DFT results

According to r2SCAN, ordered Sc0.25Ga0.75N(31-3) surface (space group Cm, #8) has a surface energy of 1.64 J/m2. According to the study of a defect (r2SCAN+rVV10, against HSE06's band edges), interstitial H in WSe2 (space group P63/mmc) has a defect's formation energy in mid-gap, under the growth that favours it of 1.69 eV. According to r2SCAN, the (0001) surface of Gd6WO12 (space group R-3) (remark: with the H2O split) has an adsorption energy of H2O on a metal or metalloid ion of -1.46 eV and an adsorption energy of CO on a metal or metalloid ion less that of H2O of 1.16 eV. According to r2SCAN, TiCuAl(001) surface (space group Amm2, #38) has a surface energy of 2.01 J/m2. According to r2SCAN, Ta2W (space group I4/mmm, #139) has a bulk modulus of 234 GPa. According to r2SCAN, ScIn28Ga3O48(1-11) surface (space group P-1, #2) has a surface energy of 1.02 J/m2. At the r2SCAN level, YCo5 (space group P6/mmm) shows an energy of formation of -0.07 eV/atom. According to r2SCAN, SrPd4Bi2 (space group P4_2/mnm, #136) has a net moment of 0.00 μB/atom. At the the study of adsorption in HSE06 (starting from r2SCAN's structures) level, W2Si(101) surface (space group Fddd, #70) shows an adsorption energy of O by HSE06 of -1.557 eV. At the r2SCAN+D4 level, Zr2PI2 (space group P-3m1) shows a shear modulus of 21 GPa and a Young's modulus of 53 GPa. At the r2SCAN level, sodium triniobate (space group P2_1/c, #14) shows a bulk modulus of 107 GPa. At the r2SCAN level, CuGePS (space group Pmn2_1, #31) shows a volume of 18.7 Å³/atom. At the r2SCAN level, La32N31S (space group Pm-3m, #221) shows a volume of 18.9 Å³/atom. At the r2SCAN+rVV10 level, AgCdGaTe3 (space group I-42d, #122) shows a net moment of 0.00 μB/atom. Experimentally, Mg (P63/mmc) has a mean surface energy of 0.79 J/m². At the r2SCAN+rVV10 level, magnesium(221) surface (space group P4_132, #213) shows a surface energy of 0.79 J/m2. According to r2SCAN+rVV10, ordered AgAlTe1.5S0.5 (space group C2, #5) has a bulk modulus of 52 GPa. According to QSGW with the vertex, lithium scandate (space group I4_1/amd, #141) has a band gap by QSGW with the vertex of 7.45 eV and a least direct gap by QSGW with the vertex of 7.49 eV. At the r2SCAN level, FeCo5(131) surface (space group Cmmm, #65) shows a surface energy of 2.47 J/m2. According to r2SCAN, Pb3GeO5 (space group P2_1, #4) has a shear modulus of 25 GPa and a Young's modulus of 59 GPa. At the r2SCAN level, CaCu9Ga2 (space group I4_1/amd, #141) shows a density of 7.56 g/cm³, an energy above competing phases of 26 meV/atom, a cohesive energy of 3.69 eV/atom and a states at Fermi level of 0.37 per eV per atom. According to r2SCAN, an interstitial He atom (He_i) in Hf3S (space group Cmcm, #63) (remark: in a cell of 24 atoms) has a binding energy of one added He atom of -2.75 eV and a volume that one added He atom takes up of 13.7 Å³. According to r2SCAN, Ra3SiO5 (space group I4/mcm) has an electronic permittivity by r2SCAN of 3.58. At the r2SCAN level, AgMg2AlSe4 (space group Pmn2_1, #31) shows an energy of formation of -1.11 eV/atom. According to r2SCAN, Tl2CuNbS4 (space group Fddd) has a net moment of 0.00 μB/atom.